monoclinic hafnia, iridium incorporated on the hafnium sublattice (Ir_{Hf}), charge +2, spin 3/2, about C1 symmetry, nucleus: Hf with 7 O at 2.03 to 2.23 Å, 3.21 Å from the atom with the most spin by r²SCAN on HSE06 geometries (remark: hardly checked against measurements for such a metal; the ground state is unsure; the isotropic part lacks core polarization) -> A_iso(¹⁷⁷Hf) 6.33 MHz, ¹⁷⁷Hf dipolar HFC A_dip (A∥ = A_iso + 2A_dip) 0.90 MHz
amorphous Al2O3 on an amorphous InGa3Zn2O8 substrate, Al atom (bonded to 5 O at 1.80 to 1.99 Å; 3.2 Å from the defect's centre; 0.1 Å into the amorphous InGa3Zn2O8 from the interface) at an O vacancy with added S (charge +2; 1.4 Å into the amorphous InGa3Zn2O8 from the interface) in a stack by HSE06 ΔSCF (remark: atoms' shifts narrowly missed their lab check; one small model of the interface; includes a wider rearrangement of the stack; an unsure alignment; atoms move off their sites; the frozen core made Al's shifts 12% off in test molecules; includes this model's interface dipole) -> Al 2p BE shift (reference: mean peak position inside the amorphous Al2O3, defect absent) 0.67 eV
ruthenium monosilicide (space group Pm-3m), argon at an interstitial site (Ar_{i}), lowest-energy site, Ar kicks out Si and occupies its site, Ar coordinated by 8 Ru and 7 Si, host Si displaced off-lattice by r²SCAN -> closest Ar-Ru contact 2.70 Å, closest Ar-Si contact 2.92 Å, off-center displacement of Ar from the vacancy at the nearest ideal Si site 0.08 Å
rhombohedral bismuth(III) selenide, platinum incorporated on the bismuth sublattice (Pt_{Bi}) by HSE (remark: spin-orbit coupling matters here, and is left out; less sure for a partly filled d or f shell; this method missed its lab check) -> (+/−) charge transition level above the VBM 0.71 eV, (+/−) charge transition level below the CBM 0.12 eV